Calculated properties

At the DFT-r2SCAN level, Co diffusion along the Σ5 (310)[001] symmetric tilt grain boundary in bcc Nb (remark: this method missed its lab check; metastable, as the host can rebuild around the defect) shows a cobalt interstitial or interstitialcy migration barrier in the [001] direction of 0.05 eV and a cobalt interstitial or interstitialcy migration barrier in the [1-30] direction of 0.05 eV.